According to r2SCAN, orthorhombic HfZr5GaSb2 (space group Amm2) has an electronic density of states near the Fermi level (within about 0.4 eV) of 0.403 states/eV per atom, a Voigt–Reuss–Hill shear modulus of 64.06 GPa, a polycrystalline Young's modulus (Hill) of 163.0 GPa, an E_mix (ref. Hf6GaSb2 and Zr6GaSb2, both P-62m) of -15.20 meV atom⁻¹, a VRH Poisson's ratio of 0.272 and an isotropic aggregate VP of 5.059 km/s.

At the r2SCAN level, the point defect Mn_Rh in rhombohedral Ba6RhPd2Au (space group R3) (on 1 of 4 sublattice sites) shows an electronic density of states near the Fermi level (within about 0.4 eV) of 0.631 states/eV per atom, a spin polarisation in the vicinity of the Fermi level of -5.81 %, a total spin magnetic moment of the cell of 4.794 Bohr magnetons and a highest spin moment of any atom of 4.284 Bohr magnetons.

According to r2SCAN+rVV10+SOC, Cd substituting for Pd in Pd3AuSn2Sb6 (space group R-3) (1 in 6) has an electronic density of states near the Fermi level (within about 0.4 eV) of 0.436 states/eV per atom.

At the WC level, the point defect Al_Co in monoclinic CoPd3Si4 (space group Pm) (on 1 of 4 sublattice sites) shows an electronic density of states near the Fermi level (within about 0.4 eV) of 0.303 states/eV per atom.

According to LDA, tetragonal Ti2V2N (space group P4/mmm) has an electronic density of states near the Fermi level (within about 0.4 eV) of 0.954 states/eV per atom.

According to HSE06, the point defect Y_Pr in tetragonal PrRu2P2 (space group I4/mmm) (on 1 of 5 sublattice sites) has an electronic density of states near the Fermi level (within about 0.4 eV) of 0.277 states/eV per atom, a spin polarisation in the vicinity of the Fermi level of 2.87 %, a total spin magnetic moment of the cell of 8.243 Bohr magnetons and a highest spin moment of any atom of 2.005 Bohr magnetons.

At the LDA+U level, tetragonal La2BiO2 (space group I4/mmm) shows an electronic density of states near the Fermi level (within about 0.4 eV) of 0.167 states/eV per atom.

According to rev-vdW-DF2, the point defect Te_Se^{0} (site 3 of 7) in monoclinic ordered PtSe1.4Te0.6 (space group Cm) (45-site supercell) has an electronic density of states near the Fermi level (within about 0.4 eV) of 0.329 states/eV per atom.

At the HSE06 level, tetragonal Pd9AuSn2 (space group P4/mmm) shows an electronic density of states near the Fermi level (within about 0.4 eV) of 0.501 states/eV per atom.

At the SCAN+rVV10 level, trigonal ordered TaMoS3.5Te0.5 (space group P3m1) shows an electronic density of states near the Fermi level (within about 0.4 eV) of 0.385 states/eV per atom.

At the r2SCAN level, orthorhombic YScAg4 (space group Cmmm) shows an electronic density of states near the Fermi level (within about 0.4 eV) of 0.392 states/eV per atom.

At the optB86b-vdW level, the point defect Ga_Sb^{0} in trigonal Y6GaSb2 (space group P31m) (27-site supercell) shows an electronic density of states near the Fermi level (within about 0.4 eV) of 1.359 states/eV per atom.

According to r2SCAN, the point defect Fe_Sn (next to 5 As and 1 S) in orthorhombic Sn4As3S (space group Cmmm) (on 1 of 16 sublattice sites) has an electronic density of states near the Fermi level (within about 0.4 eV) of 0.381 states/eV per atom, a spin polarisation in the vicinity of the Fermi level of -3.80 %, a total spin magnetic moment of the cell of 3.177 Bohr magnetons and a highest spin moment of any atom of 3.296 Bohr magnetons.

At the r2SCAN level, the point defect H_i^{0} in monoclinic Mg2Ru2P (space group C2/m) (30-site supercell) shows an electronic density of states near the Fermi level (within about 0.4 eV) of 0.333 states/eV per atom.

According to r2SCAN+rVV10, the point defect Os_Fe in tetragonal Ta3W2Fe (space group P4/mmm) (on 1 of 4 sublattice sites) has an electronic density of states near the Fermi level (within about 0.4 eV) of 0.624 states/eV per atom, a spin polarisation in the vicinity of the Fermi level of 19.54 %, a total spin magnetic moment of the cell of 2.753 Bohr magnetons and a highest spin moment of any atom of 1.864 Bohr magnetons.

At the HSE06 level, monoclinic SrCaPtCuAl4 (space group Pm) shows an electronic density of states near the Fermi level (within about 0.4 eV) of 0.347 states/eV per atom and an E_mix (ref. Sr2PtCuAl4 and Ca2PtCuAl4, both Amm2) of 7.221 meV atom⁻¹.

According to PBEsol, the point defect Au_Sb^{0} in tetragonal Au4In3Sb (space group I4/mmm) (32-site supercell) (remark: doubtful) has an electronic density of states near the Fermi level (within about 0.4 eV) of 0.376 states/eV per atom.

According to TM, monoclinic Y6C2PS3 (space group C2/m) has an electronic density of states near the Fermi level (within about 0.4 eV) of 0.174 states/eV per atom.

According to N12, tetragonal ordered Zr1.5Ti0.5NbSb (space group I4mm) has an electronic density of states near the Fermi level (within about 0.4 eV) of 0.718 states/eV per atom and an E_mix (ref. Ti2NbSb and Zr2NbSb, both P4/mmm) of 23.32 meV atom⁻¹.

According to HSE06, the point defect V_Si^{0} (next to 1 C) in orthorhombic GeSi6C (space group Amm2) (64-site supercell) has an electronic density of states near the Fermi level (within about 0.4 eV) of 0.079 states/eV per atom.

At the PBEsol+U level, the point defect As_S in tetragonal NpOS (space group P4/nmm) (on 1 of 8 sublattice sites) (remark: doubtful) shows an electronic density of states near the Fermi level (within about 0.4 eV) of 0.458 states/eV per atom and a spin polarisation in the vicinity of the Fermi level of 35.11 %.

At the PBEsol level, the point defect Ca_Lu in trigonal LuCuIn (space group P31m) (on 1 of 9 sublattice sites) shows an electronic density of states near the Fermi level (within about 0.4 eV) of 0.427 states/eV per atom.

According to r2SCAN, the point defect In_Ag in trigonal Pt2AuAg3 (space group P-3m1) (on 1 of 18 sublattice sites) has an electronic density of states near the Fermi level (within about 0.4 eV) of 0.378 states/eV per atom.

According to r2SCAN, In4NAs2Sb (space group R3m) has an electronic density of states near the Fermi level (within about 0.4 eV) of 0.106 states/eV per atom.